Simulation summary

formula  symmetry  system  theory  result
tetragonal Al2 Y3 Zn1  P4/mmm  -  DFT-PBEsol  density of states within about 0.2 eV of the Fermi level 0.533 states/eV per atom; shear modulus (Hill average) 40.83 GPa; Young's modulus (Hill average) 102.1 GPa; elastic constant C11 97.71 GPa; elastic constant C12 49.31 GPa; elastic constant C13 57.20 GPa
trigonal ordered Cd0.375Hg0.25Zn0.375S  P3m1  -3% equibiaxial strain in (0001)  hybrid DFT (HSE06)  strain normal to the (0001) plane 2.282 %